Calculated properties

DFT (r2SCAN) run on Y2Pd3Au2 (C2/m, no. 12) finished: PDOS(E_F) of yttrium 4d orbitals per eV per atom of Y = 0.56, PDOS(E_F) of palladium 4d orbitals per eV per atom of Pd = 0.099, PDOS(E_F) of gold 5d orbitals per eV per atom of Au = 0.034
DFT (r2SCAN) run on TiW3B4 (Pmm2, no. 25) (remark: metallic, and in good metals electrons carry most of the heat) finished: electronic heat conductivity λ_e at 300 K by the Wiedemann–Franz–Lorenz law = 44 W/m·K, bulk-to-shear modulus ratio = 1.45, speed of sound (longitudinal) = 6.95 km/s, v_t = 4.17 km/s, average speed of sound = 4.61 km/s, characteristic Debye temperature Θ = 631 K, κ_L,min = 1.8 W/m·K
r2SCAN+rVV10 shifted to the HSE06 gap run on C11H9Cl2NO6 (P-1) finished: refractive index at 589 nm for light polarized almost perpendicular to the bc plane = 1.74, refractive index n at 16° from [010] (λ = 589 nm) = 2.02, principal index of refraction at λ = 589 nm with vibration direction 14° from c = 2.42
DFT (r2SCAN) run on CoNi12Ga3 (P4/mmm, no. 123) finished: gallium 4p occupation number per atom = 2.5, normalized first moment of the occupied Ga 4p projected density of states about E_F = -4.40 eV